DFT results

crystal & symmetry & system & theory & remark & result \\
\hline
Zn(Me-amd)(C2H5) adsorbed on Ni(111) & - & Me-amd: N,N'-dimethylacetamidinate & rev-vdW-DF2 & this method missed its lab check on binding energies; some starts fell apart, so it may be short-lived & free energy of adsorption with harmonic vibrational contributions at 200 °C and 10 Pa -0.89 eV; free energy of adsorption with harmonic vibrational contributions at 300 °C and 10 Pa -0.55 eV; free energy of adsorption with harmonic vibrational contributions at 400 °C and 10 Pa -0.21 eV \\
tetragonal vanadium trialuminide & I4/mmm, #139 & vacancies created by randomly removing V atoms, D0₂₂ structure, 6.2 defects per 100 lattice sites, i.e. 25% of the V sublattice & GGA-PBEsol & - & shortest V–V distance 3.71 angstrom; shortest V–Al distance 2.63 angstrom; shortest Al–Al distance 2.60 angstrom \\